Simulation summary

| formula | case | theory | remark | result |
|---|---|---|---|---|
| In₂O₃ (amorphous) | O atom (neighbours In at 2.16 Å (which has 5 O), In at 2.16 Å (5 O), In at 2.17 Å (5 O), In at 2.24 Å (7 O)), defect-free, quenched sample 1, rearranged to a lower form, 1 eV broadening, energy scale calibrated to ZnO's measured peak | LAK with a full core hole on r2SCAN geometries | not checked against measurements; a learned potential made the glass | peak cross-section of the O K-edge absorption (1st of 4 peaks) 1.18 Mb; peak cross-section of the O K-edge absorption (2nd of 4 peaks) 0.63 Mb; peak cross-section of the O K-edge absorption (3rd of 4 peaks) 0.69 Mb; peak cross-section of the O K-edge absorption (4th of 4 peaks) 0.37 Mb |
| amorphous In-Ga-Zn oxide (In:Ga:Zn = 1:1:2) | O atom (neighbours Zn at 1.99 Å (which has 4 O), In at 2.07 Å (5 O), In at 2.13 Å (6 O), Ga at 2.25 Å (5 O)), defect-free, quenched sample 3, 1 eV broadening, energy scale calibrated to ZnO's measured peak | r2SCAN with half a core hole | not checked against measurements; a learned potential made the glass | peak cross-section of the O K-edge absorption (1st of 2 peaks) 1.23 Mb; peak cross-section of the O K-edge absorption (2nd of 2 peaks) 1.05 Mb |
| amorphous InGaZnO4 (cooled at 3 K/ps) | O atom (neighbours Ga at 1.80 Å (which has 4 O), Zn at 1.99 Å (4 O), In at 2.16 Å (6 O)), defect-free, quenched sample 2, 1 eV broadening, energy scale calibrated to ZnO's measured peak | LAK with a full core hole on r2SCAN geometries | not checked against measurements; a learned potential made the glass | peak cross-section of the O K-edge absorption (1st of 3 peaks) 1.13 Mb; peak cross-section of the O K-edge absorption (2nd of 3 peaks) 0.80 Mb; peak cross-section of the O K-edge absorption (3rd of 3 peaks) 0.41 Mb |
| amorphous In-Ga-Zn oxide (In:Ga:Zn = 2:1:1) | O atom (neighbours Ga at 1.85 Å (which has 5 O), In at 2.08 Å (6 O), In at 2.13 Å (6 O)), defect-free, quenched sample 2, 1 eV broadening, energy scale calibrated to ZnO's measured peak | r2SCAN with a full core hole | not checked against measurements; a learned potential made the glass | peak cross-section of the O K-edge absorption (1st of 3 peaks) 1.10 Mb; peak cross-section of the O K-edge absorption (2nd of 3 peaks) 0.79 Mb; peak cross-section of the O K-edge absorption (3rd of 3 peaks) 0.81 Mb |
| amorphous 1:1:4 indium-gallium-zinc oxide | O atom (neighbours Ga at 1.86 Å (which has 4 O), Ga at 1.91 Å (4 O), Zn at 2.06 Å (4 O)), defect-free, quenched sample 3, 1 eV broadening, energy scale calibrated to ZnO's measured peak | LAK with a full core hole on r2SCAN geometries | not checked against measurements; a learned potential made the glass | peak cross-section of the O K-edge absorption (1st of 2 peaks) 1.05 Mb; peak cross-section of the O K-edge absorption (2nd of 2 peaks) 1.22 Mb |
| amorphous In-Ga-Zn oxide (In:Ga:Zn = 3:1:2) | O atom (neighbours Ga at 1.87 Å (which has 4 O), Zn at 1.96 Å (4 O), Zn at 2.04 Å (4 O), In at 2.17 Å (5 O)), defect-free, quenched sample 1, 1 eV broadening, energy scale calibrated to ZnO's measured peak | r2SCAN with half a core hole | not checked against measurements; a learned potential made the glass | peak cross-section of the O K-edge absorption (the only peak) 1.16 Mb |
| amorphous 1:3:6 indium-gallium-zinc oxide | O atom (neighbours Zn at 1.91 Å (which has 3 O), Ga at 1.93 Å (4 O), Zn at 1.99 Å (4 O), Zn at 2.17 Å (4 O); 2.67 Å from the defect) at an O vacancy (charge 0; the missing O was bonded to 1 Ga and 3 Zn; nearest metals Zn at 1.5 Å, Ga at 1.5 Å, Zn at 2.0 Å, Zn at 2.3 Å and Zn at 3.4 Å), 1 eV broadening, energy scale calibrated to ZnO's measured peak | r2SCAN with half a core hole | not checked against measurements; a learned potential made the glass | peak cross-section of the O K-edge absorption (1st of 5 peaks) 0.90 Mb; peak cross-section of the O K-edge absorption (2nd of 5 peaks) 0.94 Mb; peak cross-section of the O K-edge absorption (3rd of 5 peaks) 0.95 Mb; peak cross-section of the O K-edge absorption (4th of 5 peaks) 0.81 Mb; peak cross-section of the O K-edge absorption (5th of 5 peaks) 0.80 Mb |
| amorphous 4:2:3 indium-gallium-zinc oxide | O atom (neighbours Zn at 2.02 Å (which has 4 O), In at 2.06 Å (6 O), Zn at 2.07 Å (4 O), In at 2.14 Å (5 O)), defect-free, quenched sample 3, rearranged to a lower form, 1 eV broadening, energy scale calibrated to ZnO's measured peak | r2SCAN with half a core hole | not checked against measurements; a learned potential made the glass | peak cross-section of the O K-edge absorption (1st of 4 peaks) 0.63 Mb; peak cross-section of the O K-edge absorption (2nd of 4 peaks) 0.83 Mb; peak cross-section of the O K-edge absorption (3rd of 4 peaks) 0.82 Mb; peak cross-section of the O K-edge absorption (4th of 4 peaks) 0.97 Mb |
| amorphous 1:3:2 indium-gallium-zinc oxide | O atom (neighbours Ga at 1.91 Å (which has 5 O), Zn at 1.94 Å (4 O), In at 2.02 Å (5 O)), defect-free, quenched sample 1, 1 eV broadening, energy scale calibrated to ZnO's measured peak | r2SCAN with half a core hole | not checked against measurements; a learned potential made the glass | peak cross-section of the O K-edge absorption (1st of 2 peaks) 0.90 Mb; peak cross-section of the O K-edge absorption (2nd of 2 peaks) 1.02 Mb |
| amorphous 5:1:3 indium-gallium-zinc oxide | mean spectrum of 8 random O atoms, defect-free, quenched sample 4, 1 eV broadening, energy scale calibrated to ZnO's measured peak | r2SCAN with half a core hole | not checked against measurements; a learned potential made the glass | peak cross-section of the O K-edge absorption (1st of 2 peaks) 0.96 Mb; peak cross-section of the O K-edge absorption (2nd of 2 peaks) 0.94 Mb |
| amorphous 1:2:1 indium-gallium-zinc oxide | O atom (neighbours Ga at 1.90 Å (which has 4 O), In at 2.15 Å (6 O), In at 2.25 Å (5 O)), defect-free, quenched sample 3, 1 eV broadening, energy scale calibrated to ZnO's measured peak | LAK with a full core hole on r2SCAN geometries | not checked against measurements; a learned potential made the glass | peak cross-section of the O K-edge absorption (1st of 2 peaks) 1.14 Mb; peak cross-section of the O K-edge absorption (2nd of 2 peaks) 0.75 Mb |
| a-In-Ga-O (cation ratio In:Ga = 1:1) | O atom (neighbours Ga at 1.87 Å (which has 4 O), Ga at 1.91 Å (6 O), In at 2.06 Å (6 O)), defect-free, quenched sample 3, 1 eV broadening, energy scale calibrated to ZnO's measured peak | LAK with a full core hole on r2SCAN geometries | not checked against measurements; a learned potential made the glass | peak cross-section of the O K-edge absorption (1st of 3 peaks) 1.00 Mb; peak cross-section of the O K-edge absorption (2nd of 3 peaks) 0.74 Mb; peak cross-section of the O K-edge absorption (3rd of 3 peaks) 0.70 Mb |
| amorphous 5:1:6 indium-gallium-zinc oxide | O atom (neighbours Zn at 1.93 Å (which has 4 O), In at 2.07 Å (5 O), In at 2.12 Å (5 O)), defect-free, quenched sample 4, 1 eV broadening, energy scale calibrated to ZnO's measured peak | r2SCAN with a full core hole | not checked against measurements; a learned potential made the glass | peak cross-section of the O K-edge absorption (1st of 3 peaks) 0.91 Mb; peak cross-section of the O K-edge absorption (2nd of 3 peaks) 0.77 Mb; peak cross-section of the O K-edge absorption (3rd of 3 peaks) 0.44 Mb |
| Ga₂O₃ (amorphous) | O atom (neighbours Ga at 1.83 Å (which has 4 O), Ga at 1.91 Å (5 O), Ga at 1.94 Å (5 O)), defect-free, quenched sample 3, 1 eV broadening, energy scale calibrated to ZnO's measured peak | r2SCAN with half a core hole | not checked against measurements; a learned potential made the glass | peak cross-section of the O K-edge absorption (1st of 3 peaks) 1.30 Mb; peak cross-section of the O K-edge absorption (2nd of 3 peaks) 0.78 Mb; peak cross-section of the O K-edge absorption (3rd of 3 peaks) 1.10 Mb |
| amorphous 2:2:1 indium-gallium-zinc oxide | mean spectrum of 8 random O atoms, defect-free, quenched sample 2, 1 eV broadening, energy scale calibrated to ZnO's measured peak | r2SCAN with a full core hole | not checked against measurements; a learned potential made the glass | peak cross-section of the O K-edge absorption (1st of 2 peaks) 0.89 Mb; peak cross-section of the O K-edge absorption (2nd of 2 peaks) 0.83 Mb |
| amorphous 3:1:1 indium-gallium-zinc oxide | O atom (neighbours Ga at 2.05 Å (which has 5 O), Zn at 2.05 Å (4 O), In at 2.11 Å (5 O), In at 2.12 Å (5 O)), defect-free, quenched sample 3, 1 eV broadening, energy scale calibrated to ZnO's measured peak | LAK with a full core hole on r2SCAN geometries | not checked against measurements; a learned potential made the glass | peak cross-section of the O K-edge absorption (1st of 3 peaks) 0.91 Mb; peak cross-section of the O K-edge absorption (2nd of 3 peaks) 0.89 Mb; peak cross-section of the O K-edge absorption (3rd of 3 peaks) 0.31 Mb |
| amorphous In-Ga-Zn oxide (In:Ga:Zn = 2:1:2) | O atom (neighbours Zn at 1.93 Å (which has 4 O), In at 2.07 Å (4 O), Zn at 2.14 Å (5 O), In at 2.55 Å (5 O)), defect-free, quenched sample 1, rearranged to a lower form, 1 eV broadening, energy scale calibrated to ZnO's measured peak | r2SCAN with a full core hole | not checked against measurements; a learned potential made the glass | peak cross-section of the O K-edge absorption (1st of 3 peaks) 0.99 Mb; peak cross-section of the O K-edge absorption (2nd of 3 peaks) 0.84 Mb; peak cross-section of the O K-edge absorption (3rd of 3 peaks) 0.35 Mb |